* Sr2HfTcO6 (Fm-3m): r²SCAN Curie Weiss temperature -430 K
* monoclinic BiLa4SiTe2 (P2/m): r²SCAN+rVV10 elastic constant (C46) 19.9 GPa
* hexagonal CuMn2Zn6 (P6/mmm): r²SCAN volume 14 Å³ per atom
* orthorhombic AlCo2Ho6 (Immm): r²SCAN bulk modulus 57 GPa